Computed values

## α-cristobalite SiO$_{2}$(101) with 4.9 Q³ silanols/nm², C atom (in C2H6AlO; bonded to 3 H and O) of the adsorbed product of the step O-AlMe2* + N2O → O-AlMe(OMe)* + N2 (earlier: AlMe3 monomer binds at O-H and loses Me as CH4), surface coverage 0.61 nm⁻²
r²SCAN ΔSCF on r²SCAN+rVV10 geometries results
remark: not checked against measurements; the product may have lower forms
C 1s BE shift from the vapor-phase AlMe3 value for C with bonds to 3 H and Al: 2.41 eV
initial-state C 1s binding-energy shift vs. C bound to 3 H and Al in gas-phase trimethylaluminum: 2.55 eV
ΔE$_{FS}$(C 1s) vs. C(3 H, Al) in AlMe3(g): -0.14 eV